Task: estimate the DFT (PBEsol) result for a neutral P monovacancy in KPO2F2 (space group Pnma, orthorhombic) (calculated in a cell of 24 atoms).
Answer: net spin magnetic moment per cell 3 μ_B and largest local magnetic moment (spin contribution) 0.662 μ_B

Task: estimate the DFT-LDA result for S replacing Br in Rb2SeBr4 (space group I4/mmm, tetragonal) (on 1 of 16 sublattice sites).
Answer: net spin magnetic moment per cell 1 μ_B and largest local magnetic moment (spin contribution) 0.468 μ_B

Task: estimate the DFT-LDA result for S replacing I (site 2 of 8) in 8H-CdI2 (space group P3m1, trigonal) (on 1 of 24 sublattice sites).
Answer: net spin magnetic moment per cell 1 μ_B and largest local magnetic moment (spin contribution) 0.672 μ_B

Task: estimate the r2SCAN+rVV10 result for Si replacing Fe in R-phase BiFeO3 (on 1 of 6 sublattice sites).
Answer: net spin magnetic moment per cell 4 μ_B and largest local magnetic moment (spin contribution) 3.882 μ_B

Task: estimate the r2SCAN+rVV10 result for Se substituting for Br (2-fold site) in InCdBr3 (space group Pnma) (1 in 24).
Answer: net spin magnetic moment per cell 1 μ_B and largest local magnetic moment (spin contribution) 0.272 μ_B

Task: estimate the r2SCAN meta-GGA result for Se substituting for Cl in KAgRuCl6 (space group P312) (5.56% Se).
Answer: net spin magnetic moment per cell 5 μ_B and largest local magnetic moment (spin contribution) 1.231 μ_B

Task: estimate the SOGGA result for P replacing O in ordered Mg0.25Cd0.25Zn0.5O (space group I-4, tetragonal) (on 1 of 16 sublattice sites) (remark: doubtful).
Answer: net spin magnetic moment per cell 0.332 μ_B and largest local magnetic moment (spin contribution) 0.092 μ_B

Q: What does r2SCAN+rVV10 give for a neutral Ba monovacancy in BaCoF6 (space group R-3m, rhombohedral) (calculated in a cell of 32 atoms)?
A: The net spin magnetic moment per cell is 18 μ_B and the largest local magnetic moment (spin contribution) is 3.233 μ_B.